First-principles data

cubic Ne (Fm-3m) by r²SCAN+rVV10 -> electron effective mass 0.75 m₀ [measured: Ne (solid, Fm-3m): electron mass 0.5 m_e (from Wannier series of CH3I impurity, impurity exciton spectra)]
AgSn2Sb (R-3m) by r²SCAN+rVV10 -> modulus of rigidity 19.4 GPa, elastic modulus 52.7 GPa, Poisson's ratio 0.36, ρ 7.54 g/cm^3, bulk modulus under hydrostatic loading 60.8 GPa, universal anisotropy index A^U 6.4
orthorhombic CrOF (Cmcm) by r²SCAN+U+rVV10 -> in-plane electron mass 1.1 m₀, m_e* (DOS) 2.0 m₀, conduction-band effective DOS at 300 K 7.2e+19 per cm³, ΔE to next CB (same spin) 0.15 eV, energy offset to the CBM of the other spin channel 0.92 eV, hole effective mass 1.6 m₀
tetragonal La4PSe3 (I4/mmm) by r²SCAN+rVV10 -> bulk modulus K 77 GPa